Crystal; Space group; System; Functional; Result
CoSnH3; Cmcm; -; LDA; density of states within about 0.2 eV of the Fermi level 0.439 states/eV per atom
ordered Zr0.5Ti0.5WSi2; Pm; -; PBE; density of states within about 0.2 eV of the Fermi level 0.668 states/eV per atom
KNbF3; Pm-3m; at 12 GPa; PBEsol; density of states within about 0.2 eV of the Fermi level 0.982 states/eV per atom
La2CdGe; Amm2; on the lattice of La2CdSi; PBE; "density of states within about 0.2 eV of the Fermi level 1.080 states/eV per atom; mean Fermi velocity 2.061 10⁵ m/s"